## monoclinic TiNb2MoC2 (titanium niobium molybdenum carbide) (space group Cm, no. 8)
MACE-MPA-0 (machine-learned potential) results
softest optical mode frequency at q = 0 (negative if unstable): 134.3 cm-1

## monoclinic NiWO4 (nickel tungsten oxide) (space group P2/c, no. 13), uniaxial strain ε = +3% along [100]
SevenNet-l3i5 (machine-learned potential) results
remark: not the ground state
softest optical mode frequency at q = 0 (negative if unstable): 92.76 cm-1

## trigonal Mn-Co compound MnCo2 (space group P-3m1, no. 164), P = 5 GPa
PW91 results
softest optical mode frequency at q = 0 (negative if unstable): 133.2 cm-1

## rhombohedral Co-Ni compound CoNi3 (space group R-3m, no. 166)
PET-OMat-S (machine-learned potential) results
softest optical mode frequency at q = 0 (negative if unstable): 105.5 cm-1

## tetragonal Ba2SbI (space group P4/mmm, no. 123)
PET-OMAD-S (machine-learned potential) results
softest optical mode frequency at q = 0 (negative if unstable): 28.57 cm-1

## tetragonal Li4OI2 (space group I4/mmm, no. 139)
PBEsol results
softest optical mode frequency at q = 0 (negative if unstable): 64.13 cm-1

## rhombohedral La5ScO9 (lanthanum scandium oxide) (space group R3, no. 146)
SevenNet-l3i5+D3(BJ) (machine-learned potential) results
softest optical mode frequency at q = 0 (negative if unstable): 78.86 cm-1

## trigonal Ga2AlPAs2 (space group P3m1, no. 156)
PBEsol results
softest optical mode frequency at q = 0 (negative if unstable): 55.63 cm-1